Simulation summary

Mg3ZnSe4 in Amm2, +1% biaxial strain in the (010) plane; HSE06 hybrid DFT; theoretical smallest direct gap: 3.082 eV